LDA run on gamma-Ni31Si12, neutral Si vacancy (site 5 of 5), supercell size: 43 atoms finished: near-Fermi-level density of states (DOS, window half-width ≈ 0.4 eV) = 0.761 states/eV per atom
LDA run on (1 0 0)-oriented NiPdLaSb2 surface [P4/nmm], 4.6 Å slab (remark: doubtful: it includes the strain energy of another functional's geometry) finished: surface energy σ = 1.0 J/m2
PBEsol run on Pb2LiCl5 [P1] finished: electron effective mass m* = 0.67 m_0
HSE06 run on (0 0 1)-oriented ScBa2O4 surface [I4/mmm], 13.2 Å slab (remark: doubtful: it includes the strain energy of another functional's geometry) finished: surface energy σ = 0.5 J/m2
PBEsol run on (1 1 0)-oriented PdTa surface [P4/mmm], 9.8 Å slab finished: surface energy σ = 2.6 J/m2
r2SCAN run on HfRaO3 [Pm-3m] finished: unit-cell edge length a = 4.205 Å
r2SCAN run on (1 1 0)-oriented ZnRhHfSc surface [P4mm], 6.9 Å slab finished: computed E_gap = 0.0 eV
r2SCAN run on Cs2SeTeS [Cc] finished: computed E_gap = 1.0 eV
HSE12 run on Al3PtTa2 [R-3m] finished: near-Fermi-level density of states (DOS, window half-width ≈ 0.4 eV) = 0.330 states/eV per atom
HSE06 run on (1 0 0)-oriented MgBaAsF surface [P4/nmm], 13.1 Å slab finished: ionization energy = 4.1 eV
SOGGA run on Ni2PtFe9 [P4/mmm], Fe-site Ag (next to 8 Fe), sublattice concentration 1/18 (remark: doubtful: the cells may differ in a second way, such as a distortion that only some of them made, so their differences needn't come from the stated change) finished: net magnetic moment of the simulation cell (spin only) = 45.89 μB
r2SCAN run on Hf4ZnN3 [P63/mmc], C substituting for N (site 2 of 2), 1 in 18 finished: near-Fermi-level density of states (DOS, window half-width ≈ 0.4 eV) = 0.328 states/eV per atom
LDA run on FeBaP [P4/nmm], neutral Fe vacancy, supercell size: 24 atoms finished: near-Fermi-level density of states (DOS, window half-width ≈ 0.4 eV) = 0.803 states/eV per atom
HSEsol run on TaNb6Mo2 [C2/m], (100) surface, 14.6 Å film (remark: doubtful: it includes the strain energy of another functional's geometry) finished: surface energy σ = 3.2 J/m2
r2SCAN run on (0 0 1)-oriented PuB12 surface [Fm-3m], 11.1 Å slab finished: magnetic moment = 0.4 μ_B/atom
HSE06 run on CuAg5Sc6 [Immm], neutral Sc vacancy (next to 7 Ag, 1 Cu and 6 Sc), 24-atom cell, μ_i = μ_i(pure element) (remark: doubtful: it includes the strain energy of another functional's geometry) finished: defect formation enthalpy ΔH_f = 2.0 eV
HSE06 run on Cd2BaCs2Se4 [C2/m] finished: computed E_gap = 2.4 eV
PBEsol run on (0 0 1)-oriented ordered Zr0.5Ti0.5O2 surface [C2/m], 7.2 Å slab finished: surface energy σ = 1.4 J/m2
r²SCAN+rVV10 run on NiCu2Al2 [R3m], In substituting for Al (next to 6 Al and 6 Cu), 1 in 14 finished: ΔE_sub = 1.2 eV
WC run on Cu2YLa [P4/mmm], neutral La vacancy, supercell size: 32 atoms finished: near-Fermi-level density of states (DOS, window half-width ≈ 0.4 eV) = 0.843 states/eV per atom
PBEsol run on HfTiTe4 [Imma] finished: frequency of the lowest Γ-point optical mode (negative values denote imaginary frequencies) = 52.87 cm^-1
MACE-MPA-0 (machine-learned potential) run on (1 0 1)-oriented Sn4Fe surface [P4/mcc], 6.4 Å slab finished: surface energy σ = 0.5 J/m2
PBEsol run on (0 1 0)-oriented Zn3CdS2Se2 surface [Cm], 4.0 Å slab finished: surface energy σ = 0.3 J/m2
HSE12s run on Ag2Pd5Zr [I4/mmm], neutral interstitial H atom, supercell size: 32 atoms finished: near-Fermi-level density of states (DOS, window half-width ≈ 0.4 eV) = 0.289 states/eV per atom
LDA run on (0 0 1)-oriented B1 KBr surface, 9.8 Å slab (remark: doubtful: it includes the strain energy of another functional's geometry) finished: surface energy σ = 0.2 J/m2
LDA+SOC run on (10-10)-oriented Al5Co surface [P-3m1], 4.9 Å slab finished: near-Fermi-level density of states (DOS, window half-width ≈ 0.2 eV) = 0.629 states/eV per atom, largest on-site spin moment = 0.438 μB, maximum absolute local orbital moment = 0.029 μB
HSE06 run on (1 0 0)-oriented LaMgNO surface [Pca21], 11.4 Å slab finished: ionization energy = 4.0 eV
r2SCAN run on (1 1 0)-oriented In2Ag13 surface [P-1], 7.8 Å slab (remark: doubtful) finished: near-Fermi-level density of states (DOS, window half-width ≈ 0.2 eV) = 0.378 states/eV per atom
HSEsol run on (1 0 0)-oriented GaSb surface [I-4m2], 8.2 Å slab finished: computed E_gap = 0.0 eV; vs expt.: bulk GaSb (phase not stated): band gap 0.7 eV (direct, Γ15v-Γ1c transition)
PBEsol run on HfRhPdSn [F-43m], (110) surface, 9.2 Å film finished: near-Fermi-level density of states (DOS, window half-width ≈ 0.2 eV) = 0.655 states/eV per atom
LDA run on (0 1 0)-oriented Zr2HfN surface [Immm], 6.6 Å slab finished: electron work function = 3.0 eV
r2SCAN run on Ba3IrO6 [C2/m] (remark: not the ground state) finished: shortest interatomic contact = 1.936 Å